First-principles data

## LuSc$_2$TaO$_7$ (No. 20)
DFT-r2SCAN results
remark: doubtful: it includes the strain energy of another functional's geometry
E$_{mix}$ (ref. Lu$_3$TaO$_7$ and Sc$_3$TaO$_7$, both C2221): -29.80 meV/atom